Simulation summary

## Si, (As_Si–As_Si) defect complex, in its lowest form at each charge
hybrid DFT (HSE06) results
lowest principal value of the elastic dipole (positive if it expands the crystal) (charge 0): 0.5 eV
middle principal value of the elastic dipole (positive if it expands the crystal) (charge 0): 0.5 eV
highest principal value of the elastic dipole (positive if it expands the crystal) (charge 0): 9.2 eV

## polar orthorhombic HfO2 [No. 29], point defect V_O, in its lowest form at each charge
DFT (r2SCAN) results
remark: not checked against measurements
lowest principal value of the elastic dipole (positive if it expands the crystal) (charge +2, Fermi level at the valence band top): -5.9 eV
middle principal value of the elastic dipole (positive if it expands the crystal) (charge +2, Fermi level at the valence band top): 0.6 eV
highest principal value of the elastic dipole (positive if it expands the crystal) (charge +2, Fermi level at the valence band top): 8.0 eV

## wurtzite AlN [P63mc], C on N's site next to a vacancy of Al, in its lowest form at each charge
hybrid DFT (HSE06) results
remark: not checked against measurements
lowest principal value of the elastic dipole (positive if it expands the crystal) (charge -2, Fermi level at the valence band top): -12.7 eV
middle principal value of the elastic dipole (positive if it expands the crystal) (charge -2, Fermi level at the valence band top): 21.3 eV
highest principal value of the elastic dipole (positive if it expands the crystal) (charge -2, Fermi level at the valence band top): 21.3 eV

## β-Si3N4 [No. 176], point defect N_Si, in its lowest form at each charge
hybrid DFT (HSE06) results
remark: the supercell may bias an open shell's anisotropy; not checked against measurements
lowest principal value of the elastic dipole (positive if it expands the crystal) (charge 0): -17.1 eV
middle principal value of the elastic dipole (positive if it expands the crystal) (charge 0): -12.7 eV
highest principal value of the elastic dipole (positive if it expands the crystal) (charge 0): 2.6 eV

## theta-Al2O3 [No. 12], (Si_Al–V_O) defect complex, in its lowest form at each charge
DFT (r2SCAN) results
remark: not checked against measurements
lowest principal value of the elastic dipole (positive if it expands the crystal) (charge -1, Fermi level at the valence band top): -9.8 eV
middle principal value of the elastic dipole (positive if it expands the crystal) (charge -1, Fermi level at the valence band top): 0.6 eV
highest principal value of the elastic dipole (positive if it expands the crystal) (charge -1, Fermi level at the valence band top): 8.9 eV

## GaN, point defect W_Ga, in its lowest form at each charge
DD-r²SCAN results
remark: not checked against measurements
lowest principal value of the elastic dipole (positive if it expands the crystal) (charge +2, Fermi level at the valence band top): 1.8 eV
middle principal value of the elastic dipole (positive if it expands the crystal) (charge +2, Fermi level at the valence band top): 9.7 eV
highest principal value of the elastic dipole (positive if it expands the crystal) (charge +2, Fermi level at the valence band top): 12.0 eV

## β-Ga2O3, point defect As_O, in its lowest form at each charge
DD-r²SCAN results
remark: not checked against measurements
lowest principal value of the elastic dipole (positive if it expands the crystal) (charge +1, Fermi level at the valence band top): 11.2 eV
middle principal value of the elastic dipole (positive if it expands the crystal) (charge +1, Fermi level at the valence band top): 24.3 eV
highest principal value of the elastic dipole (positive if it expands the crystal) (charge +1, Fermi level at the valence band top): 26.6 eV

## 4H-SiC, (V_C–V_C) defect complex, in its lowest form at each charge
DD-r²SCAN results
remark: not checked against measurements
lowest principal value of the elastic dipole (positive if it expands the crystal) (charge +2, Fermi level at the valence band top): -16.9 eV
middle principal value of the elastic dipole (positive if it expands the crystal) (charge +2, Fermi level at the valence band top): -5.7 eV
highest principal value of the elastic dipole (positive if it expands the crystal) (charge +2, Fermi level at the valence band top): 14.5 eV

## InGaZnO4 [P2/m], Hf on In's site next to Li on Zn's site, with its cations ordered, in its lowest form at each charge
HSEsol results
remark: the pair may not be bound; the supercell may bias an open shell's anisotropy; not checked against measurements
lowest principal value of the elastic dipole (positive if it expands the crystal) (charge +2, Fermi level at the valence band top): -3.8 eV
middle principal value of the elastic dipole (positive if it expands the crystal) (charge +2, Fermi level at the valence band top): 1.9 eV
highest principal value of the elastic dipole (positive if it expands the crystal) (charge +2, Fermi level at the valence band top): 8.4 eV

## ZnO, (V_O–V_O) defect complex, in its lowest form at each charge
hybrid DFT (HSE06) results
remark: not checked against measurements
lowest principal value of the elastic dipole (positive if it expands the crystal) (charge +2, Fermi level at the valence band top): 3.4 eV
middle principal value of the elastic dipole (positive if it expands the crystal) (charge +2, Fermi level at the valence band top): 6.0 eV
highest principal value of the elastic dipole (positive if it expands the crystal) (charge +2, Fermi level at the valence band top): 9.1 eV

## MgO, point defect P_i, in the lowest form on its migration path
hybrid DFT (HSE06) results
remark: a rival form or path lies close; not checked against measurements
lowest principal value of the elastic dipole (positive if it expands the crystal) (charge +3, Fermi level at the valence band top): 27.7 eV
middle principal value of the elastic dipole (positive if it expands the crystal) (charge +3, Fermi level at the valence band top): 27.7 eV
highest principal value of the elastic dipole (positive if it expands the crystal) (charge +3, Fermi level at the valence band top): 41.2 eV

## rutile GeO2 [No. 136], point defect N_O, in its lowest form at each charge
DFT (r2SCAN) results
remark: not checked against measurements
lowest principal value of the elastic dipole (positive if it expands the crystal) (charge -1, Fermi level at the valence band top): 2.4 eV
middle principal value of the elastic dipole (positive if it expands the crystal) (charge -1, Fermi level at the valence band top): 5.0 eV
highest principal value of the elastic dipole (positive if it expands the crystal) (charge -1, Fermi level at the valence band top): 6.4 eV